Computed values

[r2SCAN] amorphous InGaZnO4 with a low mass density of 5.53 g cm⁻³, O atom (bonded to 2 In and 1 Zn; 2.67 Å from the defect) at an O vacancy holding one H (charge +1; as H on metal; the missing O was bonded to 1 In and 2 Ga; nearest metals Ga at 1.8 Å, Ga at 1.8 Å, In at 2.2 Å, Zn at 3.4 Å and In at 3.4 Å) (remark: such values missed their lab check; a learned potential made the glass): quadrupole coupling C_Q of ¹⁷O = -4.85 MHz, field-gradient asymmetry η = 0.68
[LAK on r2SCAN geometries] amorphous In-Ga-Zn oxide (In:Ga:Zn = 2:2:1), O atom (bonded to 3 In and 1 Ga at 1.96 to 2.22 Å), defect-free, quenched sample 7 (remark: such values missed their lab check; a learned potential made the glass; the sign means little, as η is near 1): quadrupole coupling C_Q of ¹⁷O = 1.86 MHz
[LAK on r2SCAN geometries] a-GaZnO (Ga:Zn = 1:1), O atom (bonded to 1 Ga and 2 Zn; 2.52 Å from the defect) at an O vacancy holding two H (charge +2; as one H on metal and a hydroxyl; the missing O was bonded to 2 Ga and 1 Zn; nearest metals Ga at 1.7 Å, Ga at 2.1 Å, Zn at 2.2 Å, Zn at 3.3 Å and Zn at 3.5 Å) (remark: such values missed their lab check; a learned potential made the glass): quadrupole coupling C_Q of ¹⁷O = 4.27 MHz
[LAK on r2SCAN geometries] amorphous In-Zn oxide (In:Zn = 1:2), O atom (bonded to 2 In and 2 Zn at 2.04 to 2.13 Å) (the lower in coupling of 2 such), defect-free, quenched sample 2 (remark: such values missed their lab check; a learned potential made the glass): quadrupole coupling C_Q of ¹⁷O = 0.79 MHz
[HSE06 on r2SCAN geometries] amorphous mixed oxide of indium, gallium and zinc in the atomic proportions 2:1:2, O atom (bonded to 2 In and 2 Zn; 3.14 Å from the defect) at an O vacancy (charge 0; the missing O was bonded to 2 In and 2 Zn; nearest metals In at 2.0 Å, In at 2.2 Å, Zn at 2.6 Å, Zn at 3.1 Å and In at 3.7 Å) (remark: such values missed their lab check; a learned potential made the glass; it may ionize in a larger cell): quadrupole coupling C_Q of ¹⁷O = 2.29 MHz
[HSE06 on r2SCAN geometries] amorphous mixed oxide of indium, gallium and zinc in the atomic proportions 1:1:4, O atom (bonded to 3 Zn; 3.01 Å from the defect) at an O vacancy holding two H (charge 0; as two H on metals; the missing O was bonded to 4 Zn; nearest metals Zn at 1.9 Å, Zn at 2.0 Å, Zn at 2.1 Å, Zn at 2.1 Å and Zn at 3.7 Å) (remark: such values missed their lab check; a learned potential made the glass; includes a lasting rearrangement of the glass): quadrupole coupling C_Q of ¹⁷O = -3.56 MHz
[r2SCAN] amorphous mixed oxide of indium, gallium and zinc in the atomic proportions 3:1:1, O atom (bonded to 3 In and 1 Zn; 2.92 Å from the defect) at an O vacancy holding one H (charge +1; as H on metal; the missing O was bonded to 2 In and 1 Zn; nearest metals In at 1.8 Å, Zn at 1.9 Å, In at 2.1 Å, In at 3.3 Å and Zn at 3.4 Å) (remark: such values missed their lab check; a learned potential made the glass; includes a lasting rearrangement of the glass): quadrupole coupling C_Q of ¹⁷O = -2.23 MHz, field-gradient asymmetry η = 0.41
[r2SCAN] amorphous mixed oxide of indium, gallium and zinc in the atomic proportions 4:2:3, O atom (neighbours In at 2.05 Å (which has 5 O), In at 2.06 Å (5 O), In at 2.14 Å (5 O); 2.54 Å from the defect) at an O vacancy holding one H (charge -1; as H on metal; the missing O was bonded to 3 In and 1 Zn; nearest metals In at 1.9 Å, In at 2.2 Å, In at 2.2 Å, In at 2.4 Å and Zn at 2.9 Å) (remark: such values missed their lab check; a learned potential made the glass; it may ionize in a larger cell; metals trap two of the electrons, and in HSE06 such forms are almost never as stable as charge +1): quadrupole coupling C_Q of ¹⁷O = 3.07 MHz, field-gradient asymmetry η = 0.27
[r2SCAN] amorphous mixed oxide of indium, gallium and zinc in the atomic proportions 1:2:1, O atom (bonded to 2 In and 1 Zn at 1.93 to 2.12 Å), defect-free, quenched sample 2 (remark: such values missed their lab check; a learned potential made the glass): quadrupole coupling C_Q of ¹⁷O = 4.24 MHz, field-gradient asymmetry η = 0.66
[LAK on r2SCAN geometries] a-Ga2O3, O atom (bonded to 3 Ga; 3.61 Å from the defect) at an O vacancy holding one H (charge -1; as H on metal; the missing O was bonded to 3 Ga; nearest metals Ga at 1.3 Å, Ga at 1.8 Å, Ga at 2.5 Å, Ga at 3.0 Å and Ga at 3.1 Å) (remark: such values missed their lab check; a learned potential made the glass; metals trap two of the electrons, and in HSE06 such forms are almost never as stable as charge +1): quadrupole coupling C_Q of ¹⁷O = 5.61 MHz
[LAK on r2SCAN geometries] amorphous mixed oxide of indium, gallium and zinc in the atomic proportions 1:3:2, O atom (bonded to 2 Ga and 1 Zn; 2.35 Å from the defect) at interstitial H (charge +1; as a hydroxyl; nearest metals Ga at 2.4 Å, Zn at 2.5 Å, Zn at 2.8 Å, Zn at 2.9 Å and Zn at 2.9 Å) (remark: such values missed their lab check; a learned potential made the glass): quadrupole coupling C_Q of ¹⁷O = 4.01 MHz
[r2SCAN] amorphous mixed oxide of indium, gallium and zinc in the atomic proportions 4:1:1, O atom (bonded to 1 In and 2 Ga at 1.83 to 2.11 Å), defect-free, quenched sample 2 (remark: such values missed their lab check; a learned potential made the glass): quadrupole coupling C_Q of ¹⁷O = 4.29 MHz, field-gradient asymmetry η = 0.80